Within LAK on r2SCAN geometries, an In atom (neighbours O at 2.14, 2.17, 2.23, 2.26 and 2.35 Å; H at 1.85 Å; nearest metal Zn at 3.11 Å; 1.85 Å from the defect) at interstitial H (charge -1; as H on metal; nearest metals In at 1.8 Å, In at 2.0 Å, Ga at 3.2 Å, Zn at 3.3 Å and Ga at 3.5 Å) in a-InGaZnO (In:Ga:Zn = 3:1:1) (remark: such values missed their lab check, which had only other elements; a learned potential made the glass; usually not the lowest form at this charge) is found to have a quadrupole coupling C_Q of ¹¹⁵In of 129 MHz and a field-gradient asymmetry η of 0.85. Within ωB97X-D3(BJ), the reactant complex of the gas-phase ligand exchange Ru(CH3)Cp(CO)2 + AlCl3 → RuCpCl(CO)2 + Al(CH3)Cl2 (2S+1 = 1) is found to have an entropy at 298 K and 1 bar relative to the separated reactants of -167.1 J/(mol K), a O-Al distance (additional bond between the two reactants) of 1.97 Å, a O-Al Mayer bond order (additional bond between the two reactants) of 0.48 and a total Hirshfeld charge on the first reactant's atoms of 0.28 e. Within DFT (LDA), 1L-Ga₂S₃ (α-In₂Se₃ type) (at -1% biaxial strain, in a form with sixfold metals and the middle anion off-centre, on the polar form's lattice) (remark: not checked against measurements) is found to have an energy relative to the polar form of 112.32 meV per 5-atom cell. A Ga atom (bonded to 4 O; 3.74 Å from the defect) at an O vacancy (charge 0; the missing O was bonded to 3 In and 1 Zn; nearest metals In at 1.9 Å, Zn at 1.9 Å, In at 2.1 Å, In at 3.2 Å and Zn at 3.5 Å) in a-InGaZnO (In:Ga:Zn = 3:2:1) was studied in DFT-r2SCAN (remark: not checked against measurements; a learned potential made the glass; it may ionize in a larger cell; with the core hole its sign may differ), where its initial-state Ga 1s binding-energy shift (relative to its element's mean in the defect-free film) equals -0.23 eV and its initial-state Ga 1s binding-energy shift (relative to the same atom without the defect) equals -0.04 eV.